formula, symmetry, case, theory, remark, result
Cd2Zn3Se3Te2, "R3m, No. 160", "(11-20) biaxial strain, ε = +1%", DFT-PBEsol, -, lowest optical phonon frequency at Γ (imaginary shown as negative) 25.48 cm-1
Pd2FeAu, "P4/mmm, No. 123", -, EAM (force field), -, "c44 70.56 GPa; ν (Hill average) 0.382; speed of sound (longitudinal, polycrystalline) 4.180 km/s; polycrystalline transverse sound velocity 1.827 km/s; Debye temperature from elastic constants 251.9 K"
AlB4P3As2, "R3m, No. 160", under 6 GPa, DFT-r2SCAN, without LO-TO splitting, highest phonon wavenumber at q = 0 (without LO–TO splitting) 800 cm-1
NaAlSe2, "R3m, No. 160", -, PET-OMat-S (machine-learned potential), -, bulk modulus 46 GPa
full-Heusler Ba2AuSb, -, -, DFT-PBEsol, -, "ν (Hill average) 0.281; speed of sound (longitudinal, polycrystalline) 2.899 km/s; polycrystalline transverse sound velocity 1.599 km/s; Debye temperature from elastic constants 164.9 K"
ZrTaMo2, "Fm-3m, No. 225", fixed ZrTaNb2 cell, LDA (VWN), -, average DOS within approximately ±0.2 eV of the Fermi level 1.350 states/eV per atom; average Fermi velocity 4.623 10⁵ m/s
CaLa2Cd3, P4/mmm, on the lattice of CaLa2Zn3, r²SCAN+SOC, -, average DOS within approximately ±0.2 eV of the Fermi level 0.875 states/eV per atom
AgCuO2, "Pmmm, No. 47", -, DFT-PBEsol, -, "average DOS within approximately ±0.2 eV of the Fermi level 0.498 states/eV per atom; average Fermi velocity 3.348 10⁵ m/s; shear modulus (VRH average) 15.52 GPa; isotropic Young's modulus in the Voigt–Reuss–Hill (VRH) scheme 44.82 GPa; ν (Hill average) 0.444; speed of sound (longitudinal, polycrystalline) 4.766 km/s"
MgCu2SiS2Se2, "C2, No. 5", -, DFT-PBEsol, -, "directionally averaged hole effective mass (harmonic mean) 0.466 m_0; shear modulus (VRH average) 26.90 GPa; isotropic Young's modulus in the Voigt–Reuss–Hill (VRH) scheme 72.14 GPa; ν (Hill average) 0.341; speed of sound (longitudinal, polycrystalline) 5.151 km/s; polycrystalline transverse sound velocity 2.530 km/s"
Rb2I2Br3Cl, "R3m, No. 160", -, DFT-r2SCAN, -, theoretical density 3.905 g/cm³; average distance from each atom to its closest neighbor 2.911 Å; cell parameter a 6.350 Å; c lattice constant 25.57 Å; mean nearest-neighbour distance of Br 2.707 Å; mean nearest-neighbour distance of Cl 2.585 Å
Y6Ge3SeS2, "C2/m, No. 12", -, DFT-r2SCAN, -, average DOS within approximately ±0.4 eV of the Fermi level 0.228 states/eV per atom; highest phonon frequency at q = 0 for the cell used in the calculation 232.3 cm-1; enthalpy of mixing ΔH_mix from the R-3m end members Y2GeSe and Y2GeS 3.753 meV per atom
KLiMgTe2, I-4m2, -, PET-OMAD-S (machine-learned potential), -, formation energy per atom -1.02 eV/atom
Ba3SrNb2O9, "P-3m1, No. 164", uniaxially strained by +2% along [11-20], DFT-r2SCAN, -, cell parameter a 5.972 Å; c lattice constant 7.566 Å; theoretical density 5.826 g/cm³; average distance from each atom to its closest neighbor 2.171 Å; shortest bond length from Sr to its first coordination sphere 2.380 Å; largest Sr–ligand distance in the first coordination shell 2.402 Å
MgCd5Se6, R3, -, DFT-HSE06, -, theoretical band gap 1.88 eV
HfW2S2Se4, "P3m1, No. 156", -, DFT-r2SCAN, -, average DOS within approximately ±0.2 eV of the Fermi level 0.286 states/eV per atom
Ba2Sr2As2O, I4/mmm, -, PBEsol on HSE06 bands with spin–orbit coupling, -, "isotropically averaged electron mobility μ_e at 300 K 96.32 cm²/Vs; electron mobility (⊥ c, 300 K) 124.1 cm²/Vs; electron mobility μ_e in the c direction at 300 K 40.74 cm²/Vs; hole mobility μ_h at 300 K (averaged over directions) 69.51 cm²/Vs; in-plane (ab) hole mobility at 300 K 91.13 cm²/Vs; μ_h,c (300 K) 26.26 cm²/Vs"